WC predicts that Cs$_2$SiCl$_6$ (space group Fm$\bar{3}$m) (remark: doubtful) has a hole mass (harmonic mean over directions) of 2.305 m_e.

rVV10 gives NaCdI$_3$ (space group C2/m) (remark: doubtful) a hole mass (harmonic mean over directions) of 1.696 m_e.

rVV10 gives RaGa$_2$Br$_6$ (space group R3) a hole mass (harmonic mean over directions) of 2.525 m_e, a shear modulus (Hill average) of 3.19 GPa, a Young's modulus (Hill average) of 8.72 GPa, an elastic constant C11 of 16.01 GPa and an elastic constant C12 of 9.09 GPa.

r²SCAN gives Cd6ZrO8 (space group Fm-3m) a hole mass (harmonic mean over directions) of 0.862 m_e.

r2SCAN+D3(BJ)-ATM predicts that NaBaTeF (space group P4/nmm) (remark: doubtful) has a hole mass (harmonic mean over directions) of 0.805 m_e.

r²SCAN predicts that Sr$_3$ZnN$_2$O (space group P4/mmm) has a hole mass (harmonic mean over directions) of 0.692 m_e.

TASK predicts that BaAu$_2$SnSe$_4$ (space group I222) has a hole mass (harmonic mean over directions) of 0.636 m_e.

PBEsol predicts that ordered SiTe$_{1.5}$S$_{0.5}$ (space group C2) has a hole mass (harmonic mean over directions) of 0.644 m_e, a shear modulus (Hill average) of 11.79 GPa, a Young's modulus (Hill average) of 29.04 GPa, a highest zone-centre vibration of the computed cell of 471.2 cm⁻¹, an energy of mixing from SiS2 and SiTe2 in the I-42d structure of 21.20 meV/atom and a Poisson's ratio (Hill average) of 0.232.